With r²SCAN+rVV10, we obtain for AlHMe2 adsorbed on TiN(111), with a full layer of NH in the places of the next N (coverage 1.08 per nm², intact) (remark: an idealized termination; at best metastable, as a reacted form is lower in r2SCAN+rVV10) a shortest bond from adsorbate Al to surface N of 2.01 Å, a largest change in Al-C bond length on adsorption of 0.049 Å and a largest change in Al-H bond length on adsorption of 0.041 Å.
With r²SCAN+rVV10, we obtain for AlEt3 adsorbed on AlN(0001), with NH2 on three in four of the top Al atoms and NH3 on the rest (coverage 1.00 per nm², intact) (remark: the slab has an unscreened polarization field) a shortest bond from adsorbate Al to surface N of 2.11 Å and a largest change in Al-C bond length on adsorption of 0.044 Å.
Calculations on AlEt3 adsorbed on bare cubic TaN(100), distorted (molecular adsorption, coverage 0.65 nm⁻²) with vdW-DF2 (remark: the thin slab distorts; the surface is metastable, as it has a lower form) yield a shortest bond from adsorbate Al to surface N of 1.95 Å.
Calculations on AlCl3 on unpassivated ZrN(100) (molecularly adsorbed at 0.73 per nm²) with rev-vdW-DF2 yield a shortest bond from adsorbate Al to surface N of 1.86 Å.
With r²SCAN+rVV10, we obtain for Al(NMe2)3 adsorbed on β-Si3N4(0001) with 6.0 NH2 and 6.0 NH per nm² (molecular adsorption, coverage 0.67 nm⁻²) a shortest bond from adsorbate Al to surface N of 2.00 Å, a shortest hydrogen bond (N-H···N, from the surface's H to the acceptor) of 2.24 Å, a largest change in Al-N bond length on adsorption of 0.070 Å, a largest change in C-N bond length on adsorption of -0.016 Å and a largest change in C-H bond length on adsorption of 0.013 Å.